DFT results

Q: What does RPBE give for Cu diffusion along the Si-terminated 3C-SiC(111)/Rh(111) coincidence interface (matched at 4:3 surface cells, rotated by 30°, SiC strained by 0.7% and 0.7%) (remark: the same calculation in r2SCAN missed its lab check; an idealized interface)?
A: The migration barrier of the pair of substitutional Cu and a vacancy on Rh sites (along [-101]) is 1.37 eV and the migration barrier of the pair of substitutional Cu and a vacancy on Rh sites (along [1-21]) is 1.37 eV.